- CsSmP4O12 in P21/c: r²SCAN elastic constant (C46) -14.8 GPa